[r2SCAN on PBEsol geometries] VSi₂ in No. 180, vanadium atoms randomly occupying silicon lattice sites, c = 12.2/100 per lattice site, or 18% relative to Si sites only: approximate relative contribution of vanadium to the PDOS at EF = 94 %, approximate relative contribution of silicon to the PDOS at EF = 6 %